Calculated properties

crystal & symmetry & system & theory & remark & N 1s ΔBE (initial state, defective minus perfect crystal, 3-atom average at 2.0 Å from the defect center) [eV] & N 1s ΔBE (initial state, defective minus perfect crystal, 2-atom average at 2.6 Å from the defect center) [eV] & N 1s ΔBE (initial state, defective minus perfect crystal, 3-atom average at 3.1 Å from the defect center) [eV] \\
\hline
BN & F-43m & B on N's site, charge +4 & r2SCAN meta-GGA & such values missed their lab check & 3.98 & 2.62 & 2.49 \\